First-principles data

ZnMg5Ca6 in Cmmm by r²SCAN → resistivity times mean free path along worst axis 13.9 ×10⁻¹⁶ Ω m²
Mg4ZrTa3N8 in R-3m by r²SCAN → bulk modulus 223 GPa